GW (G₀W₀@PBE) predicts that Rb2SBr6 in Fm-3m (start: PBE) has a calculated band gap of 2.54 eV.